Calculated properties

Formula; Case; Method; Remark; Result
clean InN(11-20); "reaction N2H4(g) → N2H3* + H* (dissociative adsorption; N2H3 goes to the In atom and H to the N atom) at two bonded surface atoms (bare In and bare N), 1.40 nm² cell"; transition-state theory on ωB97M-V//r²SCAN+rVV10; "r2SCAN+rVV10 missed its lab check on barriers; a higher saddle may lie on the way; this method's largest rise lies between other states"; "log10 of the rate coefficient in s⁻¹ for crossing the barrier out of the adsorbed state at 400 °C 5.2; log10 of the rate coefficient in s⁻¹ for crossing the barrier out of the adsorbed state at 550 °C 6.7; log10 of the rate coefficient in s⁻¹ for crossing the barrier out of the adsorbed state at 700 °C 7.8"
H diffusion along the coherent interface of Ir(111) with Ru(0001); matched at 1:1 surface cells, rotated by 0°, Ru strained by 0.5% and 0.5%; PBEsol; "the same calculation in r2SCAN missed its lab check; an idealized interface; the defect probably lies lower away from the interface"; "activation energy for diffusion along [-101] (including any defect formation energy) 0.47 eV; activation energy for diffusion along [1-21] (including any defect formation energy) 0.47 eV; activation energy difference relative to bulk diffusion, along the easiest direction 0.04 eV; lowest grain-boundary diffusion activation energy relative to bulk, including the segregation energy -0.31 eV"
Ni at the Σ27 (115) symmetric tilt grain boundary (tilt axis [1-10]) in fcc Cu; 1 solute atom per 1.00 nm²; r2SCAN; this method missed its lab check; ΔE_seg for the most stable segregation site, bulk Cu substitutional reference (negative = attractive) -0.03 eV
Ru(0001), with a quarter layer of O in hcp hollows (2×2); "C atom (in C6H8Ru; bonded to 2 H and 2 C; one of 2 alike) of reacted (benzene)(1,3-cyclohexadiene)ruthenium (split into C6H8Ru (on O and Ru) and C6H6 (with no bond to the surface)), coverage 0.99 per nm²"; PBEsol ΔSCF on r²SCAN+rVV10 geometries; "not checked against measurements; other products may be lower"; core-level C 1s binding-energy shift (relative to C bonded to 2 H and 2 C in gaseous Ru(C6H6)(chd), after adding the adsorbate-free surface's work function) 0.35 eV